| compound | symmetry | case | method | surface energy σ [J m⁻²] |
|---|---|---|---|---|
| NdSBr | P21/c | (010) surface, ending in S over Br | r2SCAN+rVV10 | 0.90 |
| YAM (yttrium aluminum monoclinic) | - | (110) slab, O (out of 3 O) termination above Y, 2 O (out of 3 O) and O | DFT (r2SCAN) | 1.28 |